RaBe2AsP (space group Cmcm) / DFT-HSE06 / crystal density: 5.942 g/cc / average distance from each atom to its closest neighbor: 2.489 angstrom / lattice constant a: 5.437 angstrom / lattice parameter b: 13.24 angstrom / unit cell dimension c: 5.433 angstrom / mean interatomic distance between phosphorus and its 4 nearest neighbouring atoms: 2.240 angstrom
antiperovskite Sr3PbO, (110) biaxial strain, ε_∥ = +2%, ε_⊥ = 0 / DFT-HSE06 / theoretical minimum direct energy gap: 0.203 eV / E(ε) − E(0): 7.712 meV per atom / average in-plane stress (tensile positive): 2.133 GPa
Pd2Au2Sn (space group I4/mmm), constrained to the Pd2Au2Al lattice / DFT-PBEsol / basal-plane resistivity due to electron-phonon scattering at 300 K: 5.919 μΩ-cm / ρ_c (phonon-limited, 300 K): 6.393 μΩ-cm / dimensionless electron–phonon coupling λ_el-ph: 0.237 / electronic MFP λ_e (T = 300 K): 18.00 nm
SrAgO2 (space group Cmmm) / SCAN (remark: doubtful: it includes the strain energy of another functional's geometry) / formation energy from the elements: -1.66 eV/atom
GaAl4N5 (space group I4/m), at 8 GPa / DFT-r2SCAN / lowest optical phonon frequency at Γ (imaginary shown as negative): 265.2 cm-1 / isotropic average of the lattice thermal conductivity tensor at 300 K: 39.81 W m-1 K-1 / in-plane (⊥ c) lattice thermal conductivity at 300 K: 40.02 W m-1 K-1 / κ_ph ∥ c at 300 K: 39.40 W m-1 K-1 / mean phonon thermal conductivity κ_ph at 300 K, excluding phonon-isotope scattering: 40.19 W m-1 K-1
VSn2S3Se3 (space group R3), (0001) in-plane biaxial strain of -1.2% / MS-PBEl / density of states N(E) averaged over approximately E_F ± 0.2 eV: 0.280 states/eV per atom
InAlN2 (space group P3m1), -0.8% uniaxial strain along [1-100] / DFT-r2SCAN / volume per atom: 12.9 Å³/atom
ZnCd3Sb4P4 (space group P1) / SG4 / theoretical VBM–CBM gap: 0.00 eV
CdSiN2 (space group I-42d), (001) in-plane biaxial strain of +1.2% / SOGGA / volume per atom: 11.8 Å³/atom
MoPd3 (space group I4/mmm) / DFT-PBEsol / crystal density: 11.88 g/cc / average distance from each atom to its closest neighbor: 2.707 angstrom / lattice constant a: 3.829 angstrom / unit cell dimension c: 7.918 angstrom / average distance from the Pd site to its 12 nearest neighbors: 2.738 angstrom
B20 NiSi (space group P213), uniaxial [111] strain of +2.4% / DFT-r2SCAN / lowest optical phonon frequency at Γ (imaginary shown as negative): 116.0 cm-1
Pt2NiGe (space group Fmmm) / SG4 / volume per atom: 13.6 Å³/atom